Computed values

When ring cleavage of surface-bound cyclo[CH(O)CHCHCHCH] to give the open-chain species CHCHCHCH(CH)O* on Mo(111) is calculated with harmonic transition-state theory on rev-vdW-DF2 (remark: this method missed its lab check on barriers), the log10 of the forward rate constant in s⁻¹ (200 °C) is 3.8, the log10 of the forward rate constant in s⁻¹ (300 °C) is 5.5, the log10 of the forward rate constant in s⁻¹ (400 °C) is 6.7 and the log10 of the backward rate constant in s⁻¹ (300 °C) is 3.5.